First-principles data

[r2SCAN] wurtzite-derived Zn2PN3: electron Frohlich coupling = 0.783, electron polaron binding = 66 meV, electron polaron mass = 0.38 m_e, hole Frohlich coupling = 1.32, hole polaron binding = 112 meV, hole polaron mass = 1.1 m_e
[r2SCAN] La2Hf2O7 (lanthanum hafnium oxide) (Cmc2_1, No. 36): electron Frohlich coupling = 5.05, electron polaron binding = 322 meV, mean longitudinal polar phonon = 60 meV